DFT results

| compound | symmetry | observed | theory | result |
|---|---|---|---|---|
| monoclinic Sn5Se6 | C2/m, #12 | - | r2SCAN+rVV10 | net spin moment 0.00 μ_B/atom |
| hexagonal Y3NiAlTe7 | P63, #173 | - | DFT (r2SCAN) | net spin moment 0.00 μ_B/atom |
| cubic CdSeO4 | F-43m, #216 | - | DFT (r2SCAN) | incompressibility 54 GPa |
| Mg2SiO4 | Cmc21 | Mg2SiO4 (Pnma): formation enthalpy = -2174 kJ/mol (298 K) | DFT (r2SCAN) | formation energy -2.87 eV/atom |